Q: What does r2SCAN meta-GGA give for an Mg atom dissolved interstitially in amorphous Ir45Ta55 (relaxed from the largest voids, mean over sites) (remark: this method missed its lab check; a learned potential made the glass; single hops understate the barrier to diffusion)?
A: The barrier of the easiest single hop is 1.62 eV.